Within r²SCAN+U, Fe$_{2}$CsSb$_{2}$O$_{7}$ (space group No. 1) is found to have a magnetic moment of 0.00 μB per atom.

β-ZrNBr was studied in G0W0 with the Bethe-Salpeter equation (from r²SCAN) (remark: estimated for the indirect exciton, with the direct one at 2.73 eV), where its calculated G0W0+BSE optical gap equals 2.22 eV.